ωB97M-V/SMD//B3LYP-D4 with no outer waters run on [As(C₄H₂O₆)(OH)₃]2- (solvent: water), octahedral, singlet, ligand bound by 2 alcohol O and 1 carboxyl O; ligand, in any protonation state: L-tartrate finished: As IAO atomic charge = 2.06 e, ligand IAO charge, L-tartrate = -2.64 e, mean IAO partial charge on the OH ligands = -0.47 e, IAO charge on the most positive H = 0.409 e